Calculated properties

crystal  symmetry  case  method  remark  electron effective mass m* [m_e]
BaPbTi2O6  Amm2  under 6 GPa  DFT (PBEsol)  -  0.65
In2Al2SbPAs2  P1  P1 ordering, 67% unlike pairs  r2SCAN meta-GGA  -  0.11
InGa3Se3S  P3m1  (0001) in-plane biaxial strain of +2%  DFT (PBEsol)  doubtful: the gap is so narrow that the bands may be inverted  0.08
CdZn3O4  Cm  -  DFT (PBEsol)  doubtful: the gap is so narrow that the bands may be inverted  0.07
In5AlN6  P31m  -  r2SCAN meta-GGA  -  0.08
Sc2BiO4Br  P4/mmm  -  DFT (PBEsol)  -  0.85
Mg4Se3Te  P3m1  -  DFT-LDA  -  0.17
α-quartz-type carbon dioxide  -  under 5 GPa  DFT (PBEsol)  -  1.06
RuO4  C2/c  -1.6% uniaxial strain along [001]  r²SCAN+D3(BJ)  -  2.28
Mg2TiSnO6  R3  (10-10) in-plane biaxial strain of -1.2%  LDA+U  -  0.67
HfZr3O8  C222  +3% biaxial strain in the (100) plane  DFT (PBEsol)  -  0.66
LiH2OCl  Cmcm  +0.75% biaxial strain in the (100) plane  DFT (PBE)  -  0.48
In6Ga2Te3Se5  Pm  -1% biaxial strain in the (001) plane  PBE+D3(BJ)  doubtful: the gap is so narrow that the bands may be inverted  0.06
Cd2Hg2S3Se  P3m1  -  r2SCAN meta-GGA  -  0.05
Na3AlCSe  Ima2  -  WC  -  0.17
MgZn3Te4  Pmm2  -  LAK  -  0.14
W2MoO9  P-3m1  +1.6% uniaxial strain along [0001]  DFT (PBE)  doubtful: the gap is so narrow that the bands may be inverted  0.21
α-BeCl2  Ibam  -  PBE+D3  -  0.67
calcite-type gallium orthoborate  R-3c  (0001) in-plane biaxial strain of +2.4%  DFT (PBEsol)  -  0.52
ScGe2SbSe5  P3m1  -  revPBE  doubtful  0.60
SrCaHf2O6  P4/mmm  under 3 GPa  DFT (PBE)  -  0.50
HfZrTi2O8  Cmm2  -  DFT (PBEsol)  doubtful: the result may have an error that comes from the set-up or the analysis  1.98
Ga2SeS  -  sheet, +2% biaxial strain in its plane  PBE+SOC  -  0.18
PbTaSbO6  F-43m  -  LDA+U  -  0.36